Fe4Co3PtNi2 in P4mm was studied in EAM (force field), where its wavenumber of the lowest-lying optical phonon at the Brillouin zone centre (negative if imaginary) equals 74.23 cm⁻¹.
ZnTe(100) in P4$_2$/mnm, no. 136 (11.1 Å film) was studied in r2SCAN+SOC (remark: doubtful: it includes the strain energy of another functional's geometry), where its surface energy equals 0.19 J/m^2. As measured, ZnTe (F-43m) has a surface energy of 0.56 J/m² ((110) face, fracture energy, fracture experiments).
Within r2SCAN+D3(BJ), SnIrS$_4$ in P2/m, no. 10 (remark: doubtful: the cells may differ in a second way, such as a distortion that only some of them made, so their differences needn't come from the stated change) is found to have a calculated energy band gap of 0.00 eV.
Within rVV10, the neutral Te$_{i}$ defect in Pt$_3$V$_2$Se$_5$Te$_5$ in P1, no. 1 (30-atom cell, from the pure elements) is found to have a ΔE$_f$ of 2.79 eV.
Within r²SCAN, the P$_{Ru}$ defect in rutile-type RuO$_2$ (25% P) (remark: doubtful) is found to have a per-atom volume change ΔV/V$_0$ of -2.817 %.
The neutral F$_{i}$ defect in WCuBa$_2$O$_6$ in I4/mmm, no. 139 (30-atom cell, from the pure elements) was studied in r2SCAN+D3(BJ)-ATM (remark: doubtful: it includes the strain energy of another functional's geometry), where its ΔE$_f$ equals -0.13 eV.
Within GGA-PBEsol, Fe2CoAl in F-43m is found to have a wavenumber of the lowest-lying optical phonon at the Brillouin zone centre (negative if imaginary) of 241.2 cm⁻¹.
PbK$_2$SSe(010) in P2$_1$/m, no. 11 (8.6 Å film) was studied in HSE, where its calculated energy band gap equals 2.65 eV.
Ru$_3$TaTi$_2$ in Cmmm, no. 65 was studied in LDA, where its density of states within about 0.2 eV of the Fermi energy equals 0.695 states/eV per atom.
The W$_{Sc}$ defect in ZrScN$_2$ in P4/mmm, no. 123 (25% W) was studied in optB86b-vdW, where its density of states within about 0.4 eV of the Fermi energy equals 0.307 states/eV per atom.
The neutral S$_{As}$ defect in AsS in C2/m, no. 12 (36-atom cell, As-rich) was studied in HSE06+D3(BJ) (remark: doubtful: it includes the strain energy of another functional's geometry), where its ΔE$_f$ equals 1.55 eV.
The Ge$_{Al}$ defect (5-fold site) in Al$_6$CoLa in P4/mmm, no. 123 (1 in 24) was studied in AM05 (remark: doubtful: it includes the strain energy of another functional's geometry), where its substitution energy E$_{sub}$ equals -0.78 eV.
Within HISS, the (10-10) surface of La3AuGa3Ge2 in P-62m (6.3 Å film) is found to have a calculated energy band gap of 0.00 eV.
Within DD-PBE0, chalcopyrite GaCuS$_2$ is found to have a calculated largest E$_g$ near the Fermi energy of 1.889 eV and a calculated HOMO-LUMO energy gap ΔE$_{HL}$ of 1.889 eV. Experimentally, it has a band gap of 2.43 eV (chalcopyrite, direct).
The (100) surface of Ta2SnSe4 in Imm2 (3.4 Å film) was studied in vdW-DF2 (remark: doubtful: it includes the strain energy of another functional's geometry), where its surface energy equals 0.47 J/m^2.
MoTa$_3$(010) in P2$_1$/m, no. 11 (9.2 Å film) was studied in r²SCAN, where its WF equals 4.78 eV.
The (101) surface of W2Mo in I4/mmm (11.9 Å film) was studied in r2SCAN+SOC, where its density of states within about 0.2 eV of the Fermi energy equals 0.684 states/eV per atom.
The Ba$_{Sr}$ defect (10-fold site) in Sr$_4$OCl$_6$ in P6$_3$mc, no. 186 (1 in 16) was studied in PET-OMat-S (machine-learned potential), where its substitution energy E$_{sub}$ equals 0.01 eV.
Within SevenNet-l3i5 (machine-learned potential), the (100) surface of MoCo3Ni4 in I4/mmm (5.2 Å film) is found to have a surface energy of 2.50 J/m^2.
The Au$_{Cu}$ defect (site 1 of 2) in Cu$_3$AsS$_4$ in I-42m, no. 121 (1 in 12) was studied in r²SCAN, where its a equals 5.310 Å, its cell parameter along the c axis equals 10.46 Å, its mean dopant–neighbour distance over the 4 closest atoms equals 2.458 Å and its per-atom volume change ΔV/V$_0$ equals 1.708 %.
Ag3Cu in R-3m was studied in EAM (force field), where its volume equals 15.8 Å3/atom.
Within r²SCAN, Sn$_2$CdPbSe$_4$ in P-1, no. 2 is found to have an a of 4.246 Å, a lattice constant b of 7.292 Å and a cell parameter along the c axis of 7.409 Å.
Within HSE, Sc$_6$Sb$_5$Te in C2/m, no. 12 (remark: doubtful: it includes the strain energy of another functional's geometry) is found to have a formation energy from the elements of -1.19 eV atom⁻¹.
Within GGA-PBEsol, NiPtCoFe(11-20) in R3m, no. 160 (6.5 Å film) is found to have a surface energy of 2.33 J/m^2.